Cd3HgNa2Te5 (space group No. 2) by r2SCAN meta-GGA => crystallographic density Dx 5.43 g cm⁻³, energy above the lowest-energy combination of other phases 55 meV/atom, cohesive energy per atom 2.17 eV per atom
Mn2Si (space group No. 189) by r2SCAN meta-GGA => incompressibility 142 GPa